First-principles data

1. 3C-SiC (F-43m), Pd on Si's site: HSE q_max (stable charge states) 2 e, lowest stable charge state q -1 e